CaHfZn (P4/nmm) was studied in r2SCAN, where its DOS(E_F) equals 0.68 per eV per atom.

Within r2SCAN, rhombohedral Zr3C (R-3m) is found to have a DOS(E_F) of 0.62 per eV per atom.

tetragonal Sr4ZnIn (P4/mmm) was studied in r2SCAN, where its DOS(E_F) equals 0.54 per eV per atom.

tetragonal TiNbO4 (I-4m2) was studied in r2SCAN+U, where its DOS(E_F) equals 0.22 per eV per atom.

Tl6MoBr12 (P-1) was studied in r2SCAN+rVV10, where its DOS(E_F) equals 0.21 per eV per atom.

Within r2SCAN, orthorhombic Mn2ZnGa (Pmmn) is found to have a DOS(E_F) of 0.50 per eV per atom.

BiU2O2 (I4/mmm) was studied in r2SCAN, where its DOS(E_F) equals 0.68 per eV per atom.